C22H26F4I2N4O2 (space group P-1) by r2SCAN+rVV10 -> shortest H–N bond length 1.02 Å, shortest C–H bond length 1.08 Å, shortest C–O bond length 1.24 Å, shortest C–N bond length 1.33 Å, shortest C–F bond length 1.34 Å, closest C–C contact distance 1.38 Å
Ba2Nb2O7 (space group Cmc21) by r2SCAN -> ratio of bulk modulus to shear modulus 1.53, longitudinal elastic wave velocity (vl) 4.83 km/s, transverse sound velocity 2.85 km/s, average elastic wave velocity vm 3.16 km/s, Debye temperature θD 381 K, κL,min 0.96 W/mK
orthorhombic PtTi3N (space group #74) by r2SCAN -> average volume per atom 13.6 A^3/atom
monoclinic InNaCs2I4 (space group #10) by r2SCAN+rVV10 -> hole effective mass at 4° from the a axis 0.94 m₀, mh* along b 2.2 m₀, effective hole mass along a direction tilted 4° from the normal to the a–b plane 3.0 m₀
rhombohedral IrCrF6 (space group #148) by r2SCAN+U shifted to the HSE06 gap -> photon energy at which the direct absorption coefficient reaches 1 μm⁻¹ 3.64 eV, calculated absorption onset relative to the band gap 0.14 eV, photon energy at which the direct absorption coefficient reaches 10 μm⁻¹ 3.95 eV, α_direct at λ = 589 nm 0.00 per μm, photovoltaic efficiency limit of a 0.5 μm film from direct optical transitions 0.7 %
hexagonal Ni6HfSi4 (space group #187) by r2SCAN -> imaginary part of the interband dielectric function at 3 eV 13, imaginary part of the interband dielectric function at 5 eV 10
triclinic Cu2CrTi3P6O24 (space group #1) by r2SCAN+U -> Cu 3d PDOS at EF (states/eV/Cu atom) 4.22, Cr 3d PDOS at EF (states/eV/Cr atom) 0.047, Ti 3d PDOS at EF (states/eV/Ti atom) 0.039, P 3p PDOS at EF (states/eV/P atom) 0.012, O 2p PDOS at EF (states/eV/O atom) 0.065
ZrTaNb (space group I4mm) by r2SCAN -> calculated band gap Eg 0.00 eV
tetragonal MoGaO4 (space group #109) by r2SCAN+U -> shear modulus 105 GPa, Young's modulus 271 GPa, transverse contraction ratio 0.30, crystal density 5.99 g/cm³, bulk modulus of elasticity 221 GPa, universal anisotropic index 0.61
tetragonal Nb4KO6 (space group #123) by r2SCAN -> Bader volume averaged over K sites 16.8 Å^3, Bader volume averaged over Nb sites 12.4 Å^3, Bader volume averaged over O sites 12.6 Å^3
monoclinic CrAgNa2Cl6 (space group #14) by r2SCAN+U -> main component Vzz of the EFG tensor at Na 0.45 ×10²¹ V/m², electric field gradient asymmetry η at the sodium nucleus 0.97, magnitude of CQ(Na) 1.13 MHz, highest-frequency Na NQR line 0.647 MHz, main component Vzz of the EFG tensor at Ag 1.01 ×10²¹ V/m², electric field gradient asymmetry η at the silver nucleus 0.95
monoclinic ordered RhSb0.25As0.75 (space group #6) by r2SCAN (remark: metallic, and in good metals electrons carry most of the heat) -> ratio of bulk modulus to shear modulus 2.58, longitudinal elastic wave velocity (vl) 5.03 km/s, transverse sound velocity 2.54 km/s, average elastic wave velocity vm 2.85 km/s, Debye temperature θD 334 K, κL,min 0.87 W/mK
rhombohedral ordered Ca2Mg0.5Zn0.5In (space group #166) by r2SCAN -> mean net atomic charge of Ca from Bader analysis 1.29 e, mean net atomic charge of Mg from Bader analysis 0.09 e, mean net atomic charge of Zn from Bader analysis -1.14 e, mean net atomic charge of In from Bader analysis -2.05 e
monoclinic C7H5CdN3S2 (space group #14) by r2SCAN+rVV10 -> Bader volume averaged over Cd sites 15.7 Å^3, Bader volume averaged over C sites 10.8 Å^3, Bader volume averaged over N sites 18.3 Å^3, Bader volume averaged over H sites 6.2 Å^3, Bader volume averaged over S sites 27.5 Å^3
trigonal V8Nb3Sb (space group #156) by r2SCAN -> Sb 5p orbital occupancy per atom 3.6, occupied Sb 5p band center relative to the Fermi level -4.51 eV
C4H3Cl2NS (space group P21/c) by r2SCAN+rVV10 -> shortest C–H bond length 1.08 Å, shortest C–N bond length 1.30 Å, closest C–C contact distance 1.37 Å, shortest C–Cl bond length 1.71 Å, shortest C–S bond length 1.72 Å
trigonal AlNi6La2 (space group #164) by r2SCAN -> Al 3p orbital occupancy per atom 2.2, occupied Al 3p band center relative to the Fermi level -3.16 eV
SrZn2N2 (space group P-3m1) by r2SCAN -> me* in the ab plane 0.14 m₀, effective electron mass in the c direction 0.16 m₀
Y4Ge3 (space group I-43d) by r2SCAN -> mean net atomic charge of Y from Bader analysis 1.62 e, mean net atomic charge of Ge from Bader analysis -2.15 e
tetragonal Mo2W5V (space group #139) by r2SCAN -> shear modulus 140 GPa, Young's modulus 362 GPa, transverse contraction ratio 0.30, crystal density 15.6 g/cm³, bulk modulus of elasticity 296 GPa, universal anisotropic index 0.11
orthorhombic Pt3Cs2Se4 (space group #69) by r2SCAN+rVV10 -> ratio of bulk modulus to shear modulus 2.62, longitudinal elastic wave velocity (vl) 2.36 km/s, transverse sound velocity 1.18 km/s, average elastic wave velocity vm 1.33 km/s, Debye temperature θD 130 K, κL,min 0.28 W/mK
Cs2Pr2PaSe6 (space group C2/m) by r2SCAN+rVV10 -> me* at 20° from the (100) plane normal 1.1 m₀, conduction-band effective mass along b 1.3 m₀, effective electron mass at 20° to the c direction 1.9 m₀
triclinic C7H3NF2 (space group #2) by r2SCAN+rVV10 -> average electron effective mass 3.20 m₀
hexagonal Y10Ge3As3 (space group #189) by r2SCAN -> shortest Y–As bond length 2.88 Å, shortest Y–Ge bond length 2.90 Å